{"formula": "amorphous SiO2 film surface with an areal OH density of 4.1/nm²", "case": "HfCl4 adsorbed on a full inhibitor layer of (3-aminopropyl)triethoxysilane (bound by APTES + H* → SiC7H18NO2* + C2H6O; 1.4 per nm²), supercell area of 1.45 nm²", "xc": "transition-state theory on ωB97M-V//r²SCAN+rVV10", "remark": "not checked against measurements; one patch of a glass that a learned potential made; the slab has a lower form; with estimated vibrations", "activation energy of non-dissociative desorption at 250 °C (Arrhenius) [eV]": 1.02, "log10 of the molecular desorption rate constant in s⁻¹ at 150 °C": 5.8, "log10 of the molecular desorption rate constant in s⁻¹ at 250 °C": 8.2, "log10 of the molecular desorption rate constant in s⁻¹ at 350 °C": 9.7}